* monoclinic TiNdO$_{2}$N (space group P2$_{1}$/c, #14), no spin: DFT (r2SCAN) enthalpy of formation -2.88 eV/atom
* hexagonal Ta$_{3}$Na$_{2}$O$_{6}$ (space group P$\bar{6}$2m, #189): r²SCAN+rVV10 net magnetic moment μ 0.00 μB per atom
* orthorhombic Sn$_{2}$PdYb (space group Cmcm, #63): DFT (r2SCAN) minimum eigenvalue of the electron-phonon resistivity tensor ρ$_{e}$-ph at 300 K 20.08 micro-ohm cm, electrical resistivity anisotropy ratio (max/min) 1.14, electrical resistivity due to phonon scattering at 77 K, calculated with Ziman's formula and the r2SCAN functional 4.64 micro-ohm cm, phonon-limited temperature coefficient of resistivity α (r2SCAN, 300 K) 0.343 % per K, r2SCAN Drude scattering time τ at 300 K 14.5 fs, r2SCAN plasma frequency 3.96 eV
* Hg2HfCl6 (space group P312): hybrid DFT (HSE06) computed energy gap 2.90 eV